Simulation summary

Cu2 Hf1 O3 (P6_3cm); DFT (r2SCAN); atomic volume: 13 Å^3/atom
Bi2 Se1 Y2 Zr1(11-22) surface (P6_3/mmc); DFT (r2SCAN); electron work function: 3.6 eV
TiNb2Al (Fm-3m); DFT (r2SCAN); largest atomic magnetic moment: 0.90 μ_B; μ_0M_s: 0.29 T; absolute DOS spin polarization at EF: 18 %; energy of the lowest non-ferromagnetic order relative to the ferromagnetic state: 20 meV per magnetic atom
CdTe (cadmium telluride) (P-3m1); r2SCAN+rVV10; net magnetic moment μ: 0.0 Bohr magnetons per atom
NbP2Se7 (C2/m); r2SCAN+rVV10; net magnetic moment μ: 0.0 Bohr magnetons per atom
Al1 Ga1 O3 (R3c); DFT (r2SCAN); atomic volume: 9 Å^3/atom
FeO(OH) (iron oxyhydroxide) (Pmc2_1); r2SCAN+U+rVV10; calculated density: 3.97 g/cm^3; vs measured: FeO(OH) (goethite (α), Pnma): density = 4.3 g/cm³
Al1 In1 Ni2 O5 (Pmma); r2SCAN+U; formation energy: -2.0 eV/atom